Simulation summary

Calculations on vacancy-ordered double perovskite Rb$_{2}$WCl$_{6}$ (Fm$\bar{3}$m, #225) with MS2 yield a density of states within about 0.2 eV of the Fermi level of 1.308 states/eV per atom.
Calculations on TiVPd8 (P4/m) with r²SCAN (remark: doubtful: two programs disagree under PBEsol) yield a largest spin moment on one atom of 2.014 μB.
With HISS+SOC, we obtain for Pt$_{2}$Cu$_{2}$AsPS$_{4}$ (Cm, #8) (at 12 GPa) a volume of 16 Å³ per atom.
Calculations on LiGa$_{3}$As$_{2}$Te$_{2}$ (P$\bar{4}$m2, #115) with GGA-PBEsol yield an elastic constant C13 of 29.51 GPa, an elastic constant C33 of 62.08 GPa, an elastic constant C44 of 14.01 GPa, a Poisson's ratio (Hill average) of 0.309, a longitudinal speed of sound in a polycrystal of 3.729 km/s and a transverse speed of sound in a polycrystal of 1.960 km/s.